DFT results

The recoil ejection of HfBr from the surface of a-HfO2 with 6.7 OH per nm², modified by swapping OH for Br at 0.8 per nm² (outward momentum normal to the surface imparted to the entire HfBr moiety, attached via 6 Hf–O bonds with its Hf lying 2.37 Å beneath the topmost atom, 1.19 nm² simulation cell, 0 K) was studied in r2SCAN molecular dynamics (remark: not checked against measurements; a learned potential made the glass), where its kinetic energy left in the outward centre-of-mass motion of HfBr(OH)4 once free of the surface, estimated for a recoil of 15.88 eV equals 0.69 eV, its kinetic energy left in the outward centre-of-mass motion of HfBr(OH)4 once free of the surface, estimated for a recoil of 17.77 eV equals 3.18 eV and its kinetic energy left in the outward centre-of-mass motion of HfBr(OH)4 once free of the surface, estimated for a recoil of 29.61 eV equals 13.58 eV.